Al2UO6 (C2/m) by r²SCAN -> computed energy gap 1.9 eV
Sc6SnGe2Se3 (C2/m) by HSE -> computed energy gap 0.0 eV
Cs2PBr5 (I4mm) by r²SCAN+rVV10 -> computed energy gap 2.5 eV
Fe2Pd2Pt (Immm) by r²SCAN -> computed energy gap 0.0 eV